First-principles data

| Crystal | Symmetry | System | Method | Remark | Lowest optical phonon frequency at Γ (imaginary shown as negative) [cm-1] |
|---|---|---|---|---|---|
| Sb3GaS4Te2 | Cm | on the lattice of In3GaS4Te2 | DFT (PBEsol) | - | 30.24 |
| Pb2Ag2SeTeF2 | P4mm | - | AM05 | - | 42.69 |
| InGaAl2Sb4 | P-4m2 | at 1 GPa | DFT (r2SCAN) | doubtful: the pseudopotential, basis or grid may have caused an error | 41.80 |
| KAgTe | P6_3/mmc | - | SevenNet-l3i5 (machine-learned potential) | - | 30.52 |